Calculated properties

## monoclinic SnGe₂W₃O₁₅ (Cm, No. 8)
PBEsol results
density: 7.076 g/cm³
mean distance to the nearest neighbour: 1.869 Å
lattice constant a: 12.26 Å
lattice constant b: 7.008 Å
lattice constant c: 6.884 Å
β of the conventional cell: 123.1 °

## Rb3NaH4 (Pm-3m)
PBE results
density: 2.387 g/cm³
mean distance to the nearest neighbour: 2.910 Å
lattice constant a: 5.820 Å
mean distance from Na to its 6 nearest neighbours: 2.910 Å
mean distance from Rb to its 6 nearest neighbours: 2.910 Å